HSE predicts that the (001) surface of Nb2W8Mo (C2/m) (13.7 Å film) has a work function Φ of 3.87 eV. r²SCAN predicts that the (0 0 1) facet of ZrWSi (Pnma) (8.2 Å film) has a N(E) within ~0.2 eV of E<sub>F</sub> of 0.686 states/eV per atom.